DFT results

When the (100) Ag₂H₂F₅ surface [Immm] (3.5 Å film) is calculated with PET-OMAD-S (machine-learned potential), the γ_surf is 0.29 J m-2.